DFT results

Ni3Fe [P-6m2]
functional: DFT-PBEsol
total magnetic moment per atom: 1.10 Bohr magnetons per atom
experiment: Ni3Fe (Cu3Au type, Pm-3m): saturation moment per atom = 1.2 μB (0 K, ordered state)

ordered Al0.5Ga0.5As [#8], Cm site ordering, fraction of unlike pairs = 50%
functional: PBEsol+D3(BJ)
theoretical E_gap: 0.93 eV

sinoite (Si2N2O), uniaxially strained by +1% along [001]
functional: DFT-PBE
strain energy: 1.082 meV per atom
longitudinal stress in uniaxial tension (+) or compression (−): 3.045 GPa

MnCdSSe [#160], biaxial ε_∥ = +1%, (0001) plane
functional: DFT-PBEsol
total magnetic moment per atom: 0.00 Bohr magnetons per atom

Al2In4N4AsP [#8]
functional: DFT (r2SCAN)
formation enthalpy: -0.36 eV per atom

NiAgPCl [#160], constrained to the AgNiPBr lattice
functional: WC
theoretical E_gap: 0.00 eV

ScPb2TaO6 [Pmm2], +2% uniaxial strain along [001]
functional: DFT-PBE
V/N: 14.3 Å³ per atom

Ni2PdSn [Fm-3m]
functional: DFT-PBE
DOS(E_F): 0.617 states/eV per atom
mean Fermi velocity ⟨v_F⟩: 5.595 10⁵ m/s

GeSi5C6 [#156]
functional: GFN1-xTB (tight binding)
V/N: 11.4 Å³ per atom

CdAg [Pm-3m]
functional: vdW-DF-C09
near-Fermi-level density of states (DOS, window half-width ≈ 0.2 eV): 0.246 states/eV per atom
mean Fermi velocity ⟨v_F⟩: 14.85 10⁵ m/s
G_VRH: 27.44 GPa
Young's modulus (Voigt–Reuss–Hill average): 75.58 GPa
elastic stiffness c11: 109.9 GPa
elastic stiffness c12: 99.07 GPa

HfMoN2 [P-6m2]
functional: DFT-PBEsol
ρ_calc: 11.73 g cm⁻³
mean distance to the closest neighbouring atom: 2.189 Å
unit-cell parameter a: 2.927 Å
c-axis lattice parameter: 5.769 Å
Mo-site bond length averaged over the 6 nearest neighbours: 2.155 Å

CsNaHI [P4mm]
functional: HSE06@PBE
theoretical minimum vertical band gap: 4.423 eV

WSiC2 [#156]
functional: DFT (LDA)
remark: doubtful: the average over energy may be far from the value at the Fermi level itself, and can even change the other way
near-Fermi-level density of states (DOS, window half-width ≈ 0.2 eV): 0.335 states/eV per atom

LiBS2 [R3m], at 8 GPa
functional: mBJ
reciprocal of the direction-averaged inverse hole effective mass: 0.869 m_0

ordered Ba0.5Sr0.5TiO3 [#6], at a pressure of 6 GPa
functional: rigid-ion Morse (force field)
V/N: 12.0 Å³ per atom

SnCP2H5I3 [#38]
functional: DFT-PBE
reciprocal of the direction-averaged inverse hole effective mass: 0.846 m_0